Calculated properties

MgScAg$_{2}$F$_{7}$ (space group Imm2), substitutional chlorine impurity at the fluorine site (site 1 of 6), substituted fraction x = 1/28 by PBEsol → theoretical widest gap near the Fermi level 1.798 eV, theoretical gap between filled and empty levels 1.798 eV